an intermediate of the gas-phase ligand exchange Ga(CH3)3 + Al(N(CH3)2)3 → Ga(N(CH3)2)(CH3)2 + Al(N(CH3)2)2(CH3), singlet, with both the old and the new bonds | r²SCAN-D4//ωB97X-D3(BJ) (remark: not checked against measurements) | enthalpy relative to the separated reactants at 298 K: -112.1 kJ/mol
wurtzite AlN, aluminum-site hafnium paired with aluminum-site hafnium, charge 0, spin 1, about Cs symmetry, nucleus: Al with 4 N at 1.88 to 1.89 Å, 3.27 Å from the atom with the most spin, mean of 2 alike | DD-PBE0 on HSE06 geometries (remark: the ground state is unsure; the isotropic part lacks core polarization) | isotropic component of the aluminum-27 hyperfine interaction: 10.5 MHz | axial part b of the aluminum-27 hyperfine interaction (A∥ = A_iso + 2b): 0.77 MHz
gas-phase dissociation Ta(NEt)Br3 → TaBr3 + NEt | CCSD(T)//ωB97X-D3(BJ) (remark: not checked against measurements; a ground state's spin is unsure) | BDE(0 K): 6.48 eV
the aqueous cleavage of the Si-O bond of Si(OH)3-OSi(OSiH3)3 (a cluster model of SiO2) by HF with H3O⁺, 3 further explicit waters, etchant at 1 mol/L, its parts already together, an alternative to the lowest path found, associative path | r²SCAN-D4/SMD//B3LYP-D4 (remark: this method missed its lab check) | effective activation Gibbs energy at 25 °C (maximum rise above the lowest preceding minimum, reactants included): 56.8 kJ/mol
[CeO(C2H5NO2)(H2O)5]²⁺ dissolved in water, pentagonal bipyramidal, singlet, ligand bound by 1 carboxyl O, protonated at amine N; ligand, in any protonation state: glycinate | ωB97M-V/SMD//B3LYP-D4 with no outer waters | IAO charge on Ce: 1.31 e | IAO partial charge summed over the glycinate ligand: 0.37 e | mean IAO fragment charge per aquo ligand: 0.16 e | oxo oxygen partial charge from intrinsic atomic orbital analysis: -0.48 e | q_IAO(most positive H): 0.432 e
bare Mo(110) surface, surface Mo atom (bonded to 10 Mo, and to 2 C and Co of the adsorbate; 0.2 Å above the adsorbate-free surface's top heavy atom) beside intact adsorbed dicobalt hexacarbonyl tert-butylacetylene, coverage = 0.65/nm2 | r²SCAN on r²SCAN+rVV10 geometries (remark: partly dissociated, with a bond stretched by over 18%) | ground-state partial charge on Mo from Bader analysis: 0.36 e | Bader charge on Mo in the core-hole state, including the charge of the hole: -0.09 e
a-GaZnO (Ga:Zn = 1:5), Zn atom (neighbours O at 1.96, 1.97, 2.00 and 2.07 Å; nearest metal Zn at 2.67 Å; 2.36 Å from the defect) at interstitial H (charge +1; as a hydroxyl; nearest metals Zn at 2.4 Å, Zn at 2.4 Å, Zn at 2.5 Å, Zn at 2.5 Å and Zn at 2.7 Å) | LAK on r²SCAN geometries (remark: such values missed their lab check; a learned potential made the glass) | ⁶⁷Zn quadrupolar coupling constant C_Q: -12.6 MHz | quadrupolar asymmetry: 0.86
reaction Ti(CH3)2(Cp)* → Ti(CH3)2* + (Cp)* on N/Ti-terminated TiN(100) | RPBE//rev-vdW-DF2 (remark: this method puts whole depositions too far uphill) | ΔE_rxn (species adsorbed separately): 1.31 eV
A-La2O3, lanthanum-site silicon paired with lanthanum-site germanium, charge -1, spin 1/2, about C1 symmetry, nucleus: O with 1 Ge at 1.95 Å and 3 La at 2.40 to 2.43 Å, 1.95 Å from the atom with the most spin | HSE06 (remark: this charge is never the stable one) | ¹⁷O principal hyperfine coupling constant (smallest in magnitude): 3.66 MHz | ¹⁷O principal hyperfine coupling constant (middle by magnitude): 4.27 MHz | principal component of A(¹⁷O) with the largest absolute value: -19.5 MHz | core correction A_1c to the ¹⁷O Fermi-contact hyperfine coupling: 5.79 MHz
bare monoclinic-phase ZrO2 (-111) substrate, surface O atom (bonded to 3 Zr, and to Ti of the adsorbate; 1.1 Å below the adsorbate-free surface's top heavy atom) beside reacted Ti(OiPr)4 (split into C9H21O3Ti (on O and Zr) and C3H7O (on Zr)), coverage = 0.56/nm2 | r²SCAN+rVV10 (remark: other products may be lower) | length of the shortest oxygen–zirconium bond: 2.16 Å | longest O–Zr bond: 2.20 Å | substrate–adsorbate bond distance d(O–Ti): 2.12 Å
Ba-doped polar orthorhombic Hf0.5Zr0.5O2 (Pca2₁) with Ba on 6.25% of cation sites and charge-compensating vacancies on 3.12% of O sites, (001) film with ε_xx = ε_yy = 0% in the film plane, one Hf15Zr15Ba2O62 SQS supercell, homogeneous reversal via space group Pbcm, O atoms traversing the cation planes | HSE06 on r²SCAN+rVV10 geometries (remark: not checked against measurements) | energy barrier for polarization reversal: 149.2 meV per formula unit
protolytic elimination of HCl from Ti(CH3O)2Cl2 + CH3OH to form Ti(CH3O)3Cl in the gas phase | PW6B95-D3(BJ)//ωB97X-D3(BJ) (remark: the same calculation in ωB97M-V missed its lab check on activation energies; the saddle lies below the separated products) | 298 K activation enthalpy for the singlet channel measured from the separated-reactant asymptote: 12.2 kJ/mol
monoclinic (P21/c) ZrO2 with La on 6.25% and Sc on 6.25% of cation sites and compensating vacancies on 3.12% of O sites, relaxed lattice parameters and positions (zero stress), one Zr28La2Sc2O62 SQS, no configurational averaging | r²SCAN+rVV10 | direction-averaged clamped-strain static permittivity: 20.7 | smallest principal static relative permittivity, strain-clamped: 17.9 | intermediate principal static κ at fixed strain: 21.0 | largest principal static dielectric constant at fixed strain: 23.1
B4 ZnO, zinc-site rhenium, charge +2, spin 3/2, about Cs symmetry, nucleus: Zn with 4 O at 1.90 to 2.15 Å, 3.02 Å from the atom with the most spin | HSE06 (remark: the isotropic part lacks core polarization) | ⁶⁷Zn HFC tensor eigenvalue of least magnitude: 6.08 MHz | zinc-67 hyperfine interaction along the principal axis of intermediate coupling strength: 6.26 MHz | largest-magnitude principal value of the ⁶⁷Zn hyperfine tensor: 6.69 MHz
Ni-segregated Cu(111)/Ti(0001) coincidence interface, solute coverage 1 atom per 0.66 nm², 4:3 coincidence cell, 30° rotation, Ti strained -0.6% and -0.6% | r²SCAN (remark: not checked against measurements; an idealized interface, with no sites tried inside the Ti; the conductor would break within itself first) | free-surface segregation energy of a substitutional solute in copper, segregated to the Cu fracture surface (negative if bound): 0.03 eV
cubic Nb (No. 229), palladium interstitial migration | PBEsol on r²SCAN geometries (remark: the same calculation in r2SCAN missed its lab check) | E_saddle,max − E_sub: 3.82 eV